Computed values

SiH₂CH₃ adsorbed on the Co/Si-terminated CoSi₂(110) surface by rev-vdW-DF2 -> shortest bond from adsorbate Si to surface Si 2.35 Å, shortest bond from adsorbate Si to surface Co 2.36 Å, shortest bond from adsorbate H to surface Co 1.61 Å, C-H bond length within the adsorbate 1.10 Å, C-Si bond length within the adsorbate 1.88 Å, longest Si-H bond length within the adsorbate 1.68 Å
alpha-quartz SiO₂ in P3₂21, #154, (Oᵢ + As(Si)) complex, charge state -1 by r2SCAN meta-GGA (remark: such values missed their lab check; the frozen core may make Si's shifts 10 to 20% too large) -> initial-state Si 2p binding-energy shift from the perfect crystal (one atom 2.1 Å from the defect's centre) -1.25 eV, initial-state Si 2p binding-energy shift from the perfect crystal (one atom 2.8 Å from the defect's centre) -0.70 eV, initial-state Si 2p binding-energy shift from the perfect crystal (one atom 3.9 Å from the defect's centre, the lower in value of 2 sorts there) -1.29 eV, initial-state Si 2p binding-energy shift from the perfect crystal (one atom 3.9 Å from the defect's centre, the higher in value of 2 sorts there) -0.78 eV
hafnon (HfSiO₄), Ge(Hf), charge state -2 by r2SCAN meta-GGA (remark: such values missed their lab check, which had only other elements) -> initial-state Hf 4f binding-energy shift from the perfect crystal (mean over 4 atoms 3.6 Å from the defect's centre) -0.74 eV
splitting of a free GeCl₃(NCO) molecule into neutral GeCl₂(NCO) and Cl fragments by r2SCAN-D4//ωB97X-D3(BJ) (remark: not checked against measurements) -> bond dissociation energy at 0 K 3.75 eV
antiparallel bilayer of HfS2 on ZrS2 with its upper layer shifted 5/6 of the cell's long diagonal from AbC CbA stacking, sites lettered from the bottom, anions in capitals, strained to a common lattice, AbC AcB is at 1/3 by r2SCAN+rVV10 (remark: not checked against measurements) -> energy relative to AbC AcB stacking 38.15 meV per unit cell, interlayer spacing between the facing atomic planes 3.356 Å, electrostatic potential step (vacuum above minus below) 17.0 mV
amorphous InGaZnO4, Zn atom (bonded to 4 O; 3.41 Å from the defect) at interstitial H (charge -1; as a hydroxyl; nearest metals Zn at 2.3 Å, Ga at 2.5 Å, Zn at 2.8 Å, Ga at 2.9 Å and Ga at 3.2 Å) by LAK on r2SCAN geometries (remark: such values missed their lab check; a learned potential made the glass; it may ionize in a larger cell; metals trap two of the electrons, and in HSE06 such forms are almost never as stable as charge +1; includes a lasting rearrangement of the glass) -> quadrupole coupling C_Q of ⁶⁷Zn 32.2 MHz
amorphous Ga-Zn oxide (Ga:Zn = 1:2), O atom (bonded to 1 Ga and 3 Zn; to 1 Ga and 2 Zn without the defect; 3.36 Å from the defect) at interstitial H (charge -1; as a hydroxyl; nearest metals Ga at 2.3 Å, Zn at 2.3 Å, Zn at 2.4 Å, Zn at 2.6 Å and Zn at 2.7 Å) by LAK on r2SCAN geometries (remark: such values missed their lab check; a learned potential made the glass; metals trap two of the electrons, and in HSE06 such forms are almost never as stable as charge +1; includes a lasting rearrangement of the glass) -> quadrupole coupling C_Q of ¹⁷O -4.53 MHz
Si₃N₄ with an overlayer of SiO₂ (model 2), N atom (bonded to 3 Si at 1.69 to 1.97 Å; 2.0 Å from the defect's centre; 0.6 Å into the amorphous Si3N4 from the interface) at a Si dangling bond (backed by three N) (charge -1; 2.5 Å into the amorphous Si3N4 from the interface) in a stack by HSE06 hybrid DFT (remark: one small model of the interface) -> intrinsic-atomic-orbital (IAO) charge of N (ground state) -1.12 e